First-principles data

InGaZnO4 (amorphous, quench rate = 270 K/ps), O atom (bonded to 2 In and 2 Ga; 3.09 Å from the defect) at an O vacancy holding two H (charge +2; as one H on metal and a hydroxyl; the missing O was bonded to 2 In and 1 Ga; nearest metals Ga at 1.8 Å, In at 2.4 Å, Zn at 2.9 Å, In at 3.0 Å and In at 3.7 Å)
functional: LAK on r2SCAN geometries
remark: such values missed their lab check; a learned potential made the glass
oxygen-17 quadrupolar coupling C_Q: 3.32 MHz